Computed values

| crystal | space group | system | theory | remark | calculated minimum direct energy gap [eV] |
|---|---|---|---|---|---|
| Nd$_{10}$OSe$_{14}$ | No. 142 | geometry: r2SCAN-rVV10 | G0W0 from HSE06 | 4f levels left out | 2.81 |